PBEsol (partly with r2SCAN force constants) + T-matrix and Boltzmann transport predicts that Mg on In's site in ZnInGaO4 (R3m) (ordered model, charge +1, no free-carrier scattering, 1e20 defects/cm³) (remark: the same calculation in r2SCAN missed its lab check on dopants that give free carriers; the defect's scattering is probably a little low; the real, disordered material conducts heat much less well) has an average rate of phonon scattering by defects at 0.5 THz of 0.083 ns⁻¹, an average rate of phonon scattering by defects at 1 THz of 1.5 ns⁻¹ and an average rate of phonon scattering by defects at 1.5 THz of 10 ns⁻¹.